Ti₂MgSc₂Li₂B₁₂ (R3m, No. 160) was studied in r2SCAN, where its logarithmic mean energy of the phonons that couple equals 56.2 meV, its London penetration depth without defects in r2SCAN equals 64 nm, its coherence length without defects in r2SCAN equals 1242 nm, its spread of the superconducting gap over the Fermi surface in r2SCAN equals 671 % and its product of λ and the phonons' mean square energy in r2SCAN equals 1473 meV².

Mo₂Ga₂BiLuO₁₂ (Pc, No. 7) was studied in r²SCAN+U, where its net moment equals 0.00 μB per atom.